Simulation summary

When LiNbOsSn (F-43m) is calculated with DFT-LDA (remark: doubtful: the gap is so narrow that the bands may be inverted), the direction-averaged hole mass mh (harmonic mean) is 0.485 m0.

We ran PET-MAD-S 1.6 (machine-learned potential) on AgMoRu₅W (Amm2, orthorhombic) (remark: without LO-TO splitting) and found that its top zone-centre optical mode is 249 cm-1.

When Hf2Nb3Te4 (Cm) (+3.6% shear strain between [001] and [010]) is calculated with HISS, the D(E) averaged from about 0.2 eV below to about 0.2 eV above EF is 0.297 states/eV per atom.

When Cl₁₆Ge₃Sn₃ (P1, triclinic) (+1.5% [100] uniaxial strain) is calculated with DFT-LDA, the direction-averaged hole mass mh (harmonic mean) is 1.337 m0.

When Cu₇Ti₅ (P3̄m1, trigonal) is calculated with SevenNet-l3i5 (machine-learned potential), the elastic stiffness c44 is 33.94 GPa, the νH is 0.367, the longitudinal sound velocity vl (polycrystalline) is 5.477 km s⁻¹, the aggregate shear-wave velocity VS is 2.509 km s⁻¹ and the Debye temperature derived from elastic moduli is 349.4 K.

We ran HSE12s on chalcopyrite CdGeAs2 (I-42d) (at 1 GPa) and found that its calculated smallest direct gap is 0.657 eV. Experimentally, CdGeAs2 (chalcopyrite, I-42d) at ambient pressure has a band gap of 0.55 eV.

We ran r2SCAN meta-GGA on hcp lutetium (+1.5% [112̄0] uniaxial strain) and found that its unit-cell edge length c is 5.439 Å, its ρ is 9.940 g/cm^3, its mean nearest-neighbor separation is 3.396 Å, its shortest center-to-vertex distance in the Lu coordination polyhedron is 3.396 Å, its longest center-to-vertex distance in the Lu coordination polyhedron is 3.557 Å and its avg. transverse strain εT is -0.341 %. Experiment gives unstrained Lu (hcp, P63/mmc) a = 3.5, c = 5.56 Å (298 K) and a density of 9.849 g/cm³ (298 K).

We ran HSE06 hybrid DFT on As₂FeHf₄Zr₂ (Amm2, orthorhombic) (-3% [010] uniaxial strain) and found that its calculated electronic band gap is 0.0 eV.

We ran GGA-PBEsol on Hf6GeAs2 (P-62m) (P-62m order with 50% unlike pairs) and found that its D(E) averaged from about 0.4 eV below to about 0.4 eV above EF is 0.430 states/eV per atom.

We ran rSCAN on Ge₆SSe₄Te (P3m1, trigonal) and found that its heat of formation is -0.1 eV per atom.

When Ta3Ge (I-4) is calculated with GGA-PBEsol, the D(E) averaged from about 0.4 eV below to about 0.4 eV above EF is 0.656 states/eV per atom.

When Al₂GeMgO₆ (P3̄m1, trigonal) is calculated with MS2, the calculated electronic band gap is 0.3 eV.

When Co₂ScSn (Pm3̄m, cubic) is calculated with SOGGA, the total magnetic moment per atom is 0.3 μB per atom. Measurements on Co2ScSn (Fm-3m) find a saturation moment per atom of 0.255 μB (at 4.2 or 5 K).

We ran r²SCAN+D3(BJ) on C₁₄H₁₂O₈S₄ (P1̄, triclinic) (+1% [001] uniaxial strain) and found that its longest center-to-vertex distance in the S coordination polyhedron is 1.757 Å.

When CoNiPd₂Sb₈ (P1̄, triclinic) (biaxially strained by -0.75% in the (001) plane) is calculated with SevenNet-0 (machine-learned potential), the E_strained − E_unstrained is 0.623 meV per atom and the average in-plane normal stress (+ tensile, − compressive) is -0.569 GPa.

When CdGeO₆Zn₃ (R3m, rhombohedral) is calculated with SevenNet-l3i5 (machine-learned potential), the heat of formation is -1.2 eV per atom.

We ran r²SCAN+rVV10 on C₂Mo₂N₃Ti₃ (R3m, rhombohedral) (external pressure of 16 GPa) and found that its calculated electronic band gap is 0.0 eV.

We ran revTPSS on SrPb2Se3 (Immm) and found that its conduction-band effective mass is 0.22 m0.

We ran WC on InTi (P4/mmm, tetragonal) and found that its D(E) averaged from about 0.2 eV below to about 0.2 eV above EF is 1.307 states/eV per atom and its avg. Fermi velocity vF is 2.705 10⁵ m/s.

We ran PBEsol+DMFT on HfS₄V (I4̄, tetragonal) and found that its highest long-lived on-site d-electron moment in the paramagnetic (PM) phase is 1.055 Bohr magnetons, its maximum equal-time d-shell moment is 1.891 Bohr magnetons and its quasiparticle mass enhancement factor m*/mb is 1.958.

We ran optB88-vdW on BiGa₄P₃ (I4̄2m, tetragonal) and found that its mean atomic volume is 24 Å³/atom.

When CoAu3 (Pm-3m) is calculated with r2SCAN meta-GGA (remark: not the ground state), the bulk modulus is 153 GPa.

When S₂Se₆V₃W (P3m1, trigonal) is calculated with HSE06 hybrid DFT, the total magnetic moment per atom is 0.3 μB per atom.

When S₆Sb₂V (R3, rhombohedral) is calculated with r²SCAN+rVV10 (remark: doubtful: it includes the strain energy of another functional's geometry), the heat of formation is -0.4 eV per atom.

We ran GGA-PBEsol on La₃O₆Sc₂Y (C2/m, monoclinic) and found that its mean atomic volume is 19 Å³/atom.

When Cs2KAg3O6 (C2/m) is calculated with r2SCAN meta-GGA, the average distance from the Cs site to its 10 nearest neighbors is 3.087 Å.

When GaSF (P3m1) (at 1 GPa) is calculated with DFT-LDA, the conduction-band effective mass is 0.26 m0.

We ran GGA-PBEsol on GeSi (P6̄m2, hexagonal) and found that its calculated smallest direct gap is 0.470 eV.

When As₃N₅ (C2/c, monoclinic) (external pressure of 5 GPa) is calculated with HSE12, the calculated electronic band gap is 4.1 eV.

When AlF₆La (Fm3̄m, cubic) (+2% strain along [110], no Poisson relaxation) is calculated with rSCAN (remark: doubtful), the direction-averaged hole mass mh (harmonic mean) is 5.700 m0.

We ran GGA-PBEsol on FeCo5Ga4 (P4/mmm) (+0.8% biaxial strain in the (100) plane) and found that its calculated electronic band gap is 0.0 eV.

We ran GGA-PBEsol on Mn2FeNi2CoAl2 (P-4m2) and found that its D(E) averaged from about 0.2 eV below to about 0.2 eV above EF is 0.561 states/eV per atom, its spin polarization P close to the Fermi level is 48.88 %, its shear modulus (VRH average) is 97.50 GPa, its isotropic Young's modulus in the Voigt–Reuss–Hill (VRH) scheme is 250.9 GPa, its elastic stiffness c11 is 364.4 GPa and its elastic stiffness c12 is 62.39 GPa.